DFT results

According to r²SCAN, HgAgNaGeSSe3 (No. 1) ((010) plane strained biaxially by +2%, remaining dimensions unchanged) has a softest optical mode frequency at q = 0 (negative if unstable) of 24.52 1/cm.